First-principles data

compound; space group; method; result
La2CoO5; P1; r2SCAN+U; "electrons per atom (filled shells, O 2p) 4.8; band centre from the valence band top (filled shells, O 2p) -1.99 eV"
zinc metagermanate ilmenite; -; r2SCAN; "electrons per atom (filled shells, O 2p) 5.1; band centre from the valence band top (filled shells, O 2p) -2.66 eV"
AcMgON; Pca21; r2SCAN; "electrons per atom (filled shells, Ac 6d) 1.5; band centre from the valence band top (filled shells, Ac 6d) -2.30 eV; electrons per atom (filled shells, Ac 5f) 0.4; band centre from the valence band top (filled shells, Ac 5f) -2.32 eV; electrons per atom (filled shells, O 2p) 5.3; band centre from the valence band top (filled shells, O 2p) -3.50 eV"
Cs3TlV2Cl9; C2/m; r2SCAN+U+rVV10; "electrons per atom (filled shells, Cs 5p) 6.0; band centre from the valence band top (filled shells, Cs 5p) -7.74 eV; electrons per atom (filled shells, Tl 6s) 1.9; band centre from the valence band top (filled shells, Tl 6s) -3.76 eV; electrons per atom (filled shells, Tl 6p) 0.9; electrons per atom (filled shells, V 3d) 3.5"
ZnSeO₃·H₂O; P2₁/c, monoclinic; r2SCAN+rVV10; "electrons per atom (filled shells, Zn 3d) 9.9; band centre from the valence band top (filled shells, Zn 3d) -4.09 eV; electrons per atom (filled shells, H 1s) 0.4; band centre from the valence band top (filled shells, H 1s) -7.28 eV; electrons per atom (filled shells, Se 4p) 2.1; band centre from the valence band top (filled shells, Se 4p) -4.74 eV"
Cl₈Mn₃V; R3̄m, rhombohedral; r2SCAN+U+rVV10; "electrons per atom (filled shells, Mn 3d) 5.2; band centre from the valence band top (filled shells, Mn 3d) -3.82 eV; electrons per atom (filled shells, V 3d) 3.6; band centre from the valence band top (filled shells, V 3d) -0.80 eV; electrons per atom (filled shells, Cl 3p) 5.6; band centre from the valence band top (filled shells, Cl 3p) -3.70 eV"
NpPu₂Rb₃Se₆; C2/m, monoclinic; r2SCAN+rVV10; "electrons per atom (filled shells, Rb 4p) 6.0; band centre from the valence band top (filled shells, Rb 4p) -11.52 eV; electrons per atom (filled shells, Np 6d) 1.9; electrons per atom (filled shells, Np 5f) 4.2; band centre from the valence band top (filled shells, Np 5f) -0.41 eV; electrons per atom (filled shells, Pu 6d) 2.0"
SrSn₂Cl₆·5H₂O; C2/c, monoclinic; r2SCAN+rVV10; "electrons per atom (filled shells, Sn 5s) 1.9; band centre from the valence band top (filled shells, Sn 5s) -3.98 eV; electrons per atom (filled shells, Sn 5p) 1.1; band centre from the valence band top (filled shells, Sn 5p) -2.65 eV; electrons per atom (filled shells, O 2p) 5.0; band centre from the valence band top (filled shells, O 2p) -4.51 eV"